HSE06 run on Al2NP (space group P3m1) finished: calculated band gap = 0.2 eV